Simulation summary

- BaAgSF (100) surface [P4/nmm], film thickness 8.4 Å: r2SCAN ionization potential 4.0 eV
- BaAg2GeS4 (001) surface [I222], film thickness 15.9 Å: r2SCAN ionization potential 5.0 eV
- ZnIn2SnSb4 [I-42m], (100) surface, 6.4 Å film: PBEsol ionization potential 4.8 eV
- ordered Cd0.8Zn0.2S0.8Te0.2 (100) surface [I-4m2], film thickness 8.3 Å: r2SCAN ionization potential 5.4 eV
- Ca3InN3 (0001) surface [P63/m], film thickness 10.0 Å: HSE06 ionization potential 4.5 eV
- Hf2S3Se [Pm], sheet, 3 layers: HISS+SOC (remark: doubtful) ionization potential 6.9 eV
- ScInS3 [Cmc21], sheet, 2-layer: HSE06+D3 ionization potential 7.1 eV
- Ba2SrWO6 (010) surface [C2/m], film thickness 6.0 Å: WC ionization potential 4.2 eV
- In3Ga2As4Sb [R3m], (11-20) surface, 8.5 Å film: r2SCAN ionization potential 5.1 eV
- SrTe [P63/mmc], (10-10) surface, 15.9 Å film: LDA ionization potential 5.4 eV
- ordered GeS0.5Te0.5 (010) surface [P21/m], film thickness 10.0 Å: PBEsol ionization potential 4.7 eV
- InI2, (001) film, about 11 Å thick, with chlorine in place of the outermost iodine: HSE06 ionization potential 6.6 eV
- Ga4SeS3 [C2/m], sheet, 1 layer: rVV10 ionization potential 6.2 eV
- AgCd2AlO4 (100) surface [I-42m], film thickness 12.6 Å: LDA ionization potential 6.8 eV
- RhPCl2 [P3m1], sheet, 3-layer: r2SCAN+rVV10 (remark: doubtful) ionization potential 7.4 eV
- ordered HgSe0.5Te0.5 (010) surface [Pmn21], film thickness 9.0 Å: PBEsol ionization potential 5.0 eV